First-principles data

formula  symmetry  case  method  remark  result
Ag3Pt5  Cmmm, orthorhombic  neutral Pt-on-Ag antisite (Pt(Ag)) (next to 4 Ag and 8 Pt), simulation box of 32 atoms  DFT (r2SCAN)  -  DOS near EF (about ±0.4 eV) 0.786 states/eV per atom
AlGa2Hf2  P4/mbm, tetragonal  Sc-on-Hf substitution (Sc(Hf)), substitution level 1/16  DFT (PBEsol)  -  DOS near EF (about ±0.4 eV) 0.420 states/eV per atom
V3AsN  Cmcm, orthorhombic  P-on-N substitution (P(N)), substitution level 1/6  DFT (PBEsol)  -  DOS near EF (about ±0.4 eV) 0.893 states/eV per atom
Nb4N5  I4/m  P substituting for N (5-fold site), 1 in 20  hybrid DFT (HSE06)  -  DOS near EF (about ±0.4 eV) 0.176 states/eV per atom
W5V4  I4/mmm, tetragonal  -  HISS  -  DOS near EF (about ±0.4 eV) 0.673 states/eV per atom
ordered Hf0.25Zr0.75N  C2/m, monoclinic  C-on-N substitution (C(N)) (next to 1 Hf and 5 Zr), with 12.5% carbon  DFT (PBEsol)  -  DOS near EF (about ±0.4 eV) 0.290 states/eV per atom
Rh2LaP2  P3221, trigonal  neutral Rh self-interstitial (Rh(i)), simulation box of 30 atoms  BEEF-vdW  -  DOS near EF (about ±0.4 eV) 0.500 states/eV per atom
Sn2Si4CGe5  R3, rhombohedral  -  vdW-DF-cx  -  DOS near EF (about ±0.4 eV) 0.149 states/eV per atom
FeRu2Nb  P4/mmm, tetragonal  -  DFT-LDA  -  DOS near EF (about ±0.4 eV) 1.002 states/eV per atom; degree of spin polarisation around EF -33.61 %; largest atomic spin magnetic moment 2.910 Bohr magnetons
TaNb2HfO8  Pmmm  -  DFT (PBEsol)  -  DOS near EF (about ±0.4 eV) 0.450 states/eV per atom
GaIn2Mg6  P-62m, hexagonal  neutral C interstitial defect (C(i)), simulation box of 27 atoms  optPBE-vdW  doubtful  DOS near EF (about ±0.4 eV) 0.362 states/eV per atom
GaRhMg4  I4/mcm, tetragonal  Pb-on-Ga substitution (Pb(Ga)), substitution level 1/4  hybrid DFT (HSE06)  -  DOS near EF (about ±0.4 eV) 0.301 states/eV per atom
PdErSb  F-43m, cubic  Au-on-Pd substitution (Au(Pd)), substitution level 1/8  DFT (r2SCAN)  -  DOS near EF (about ±0.4 eV) 1.326 states/eV per atom; degree of spin polarisation around EF -95.94 %; M_tot per cell 22.89 Bohr magnetons; largest atomic spin magnetic moment 2.863 Bohr magnetons
LaNb2Al4  I4/mmm  neutral La vacancy, 28-atom cell  DFT (PBEsol)  -  DOS near EF (about ±0.4 eV) 0.680 states/eV per atom
silver  Fm-3m, cubic  Lu substitutional (Lu(Ag)), substitution level 1/27  r²SCAN+SOC  -  DOS near EF (about ±0.4 eV) 0.304 states/eV per atom
La5Ge2Te  Fmmm, orthorhombic  Bi-on-Ge substitution (Bi(Ge)) (site 2 of 2), substitution level 1/8  DFT (r2SCAN)  -  DOS near EF (about ±0.4 eV) 1.086 states/eV per atom
B2 VRu  Pm-3m  -  hybrid DFT (HSE06)  -  DOS near EF (about ±0.4 eV) 1.175 states/eV per atom
L12 Ni3Sn  Pm-3m  W substituting for Sn, 1 in 8  r²SCAN+rVV10  -  DOS near EF (about ±0.4 eV) 0.551 states/eV per atom
NiHf3C  Cmcm, orthorhombic  -  HSEsol  -  DOS near EF (about ±0.4 eV) 0.473 states/eV per atom
TiSc5As6  C2/m, monoclinic  -  DFT (PBEsol)  -  DOS near EF (about ±0.4 eV) 0.302 states/eV per atom
Hf2Nb2WC5  R3m  neutral O interstitial, 40-atom cell  v2-sregTM  -  DOS near EF (about ±0.4 eV) 0.282 states/eV per atom
MnNb2Ta2  I4/mmm, tetragonal  Ti-on-Ta substitution (Ti(Ta)), substitution level 1/10  hybrid DFT (HSE06)  -  DOS near EF (about ±0.4 eV) 0.746 states/eV per atom
AuRhMg2  P4/mmm, tetragonal  neutral Mg-on-Rh antisite (Mg(Rh)), simulation box of 32 atoms  DFT (PBEsol)  -  DOS near EF (about ±0.4 eV) 0.309 states/eV per atom
InAg6Sb  I4/mmm, tetragonal  -  DFT (r2SCAN)  -  DOS near EF (about ±0.4 eV) 0.254 states/eV per atom
enargite-type Cu3SbS4  -  Pb-on-Cu substitution (Pb(Cu)) (site 1 of 2), substitution level 1/12  r²SCAN+rVV10  -  DOS near EF (about ±0.4 eV) 0.350 states/eV per atom
palladium(II) selenide  P42/mmc, tetragonal  -  DFT (PBEsol)  -  DOS near EF (about ±0.4 eV) 0.488 states/eV per atom
Sn6Ge14As  P1, triclinic  widely separated impurity pair  DFT (PBEsol)  -  DOS near EF (about ±0.4 eV) 0.227 states/eV per atom
CoTiSi  P31m, trigonal  -  vdW-DF2  -  DOS near EF (about ±0.4 eV) 0.823 states/eV per atom
BiInMg14  P4/mmm, tetragonal  -  hybrid DFT (HSE06)  -  DOS near EF (about ±0.4 eV) 0.365 states/eV per atom
L12 Pd3V  -  Y-on-Pd substitution (Y(Pd)), substitution level 1/24  DFT-LDA  -  DOS near EF (about ±0.4 eV) 1.100 states/eV per atom; degree of spin polarisation around EF 68.17 %; largest atomic spin magnetic moment 1.481 Bohr magnetons
rock-salt zirconium carbide  -  F-on-C substitution (F(C)), substitution level 1/16  DFT (PBEsol)  -  DOS near EF (about ±0.4 eV) 0.216 states/eV per atom
Al5InSc6  C2/m, monoclinic  Ga-on-Al substitution (Ga(Al)) (site 3 of 3), substitution level 1/10  hybrid DFT (HSE06)  -  DOS near EF (about ±0.4 eV) 0.362 states/eV per atom